Simulation summary

| compound | space group | system | experiment | functional | magnetic moment [μB per atom] |
|---|---|---|---|---|---|
| HfFe$_{6}$Ga$_{6}$ | Immm, #71 | - | - | DFT (LDA) | 0.71 |
| schreibersite (Fe$_{3}$P) | - | -0.5% strain applied along the [001] axis | unstrained Fe3P (I-4): saturation moment per atom 1.38 μB | DFT (PBEsol) | 1.30 |